Q: What does HSE06 on r²SCAN+rVV10 geometries give for wurtzite CaO with 8 Zn on Ca sites in a 16-formula-unit supercell (single quasirandom atomic arrangement, relaxed to σ_ij = 0) (remark: not checked against measurements; the wurtzite cell's phonons weren't tested)?
A: The energy relative to the B1 phase is -22.9 meV per formula unit.